{"formula": "barium manganese oxide Ba6Mn5O16", "sg": "Cmce, orthorhombic", "xc": "r2SCAN+U", "energy separation to the next valence band of the same spin [eV]": 0.00}
{"formula": "thallium strontium nickel fluoride Tl3SrNi2F9", "sg": "P-3m1, trigonal", "xc": "r2SCAN+U", "energy separation to the next valence band of the same spin [eV]": 0.16}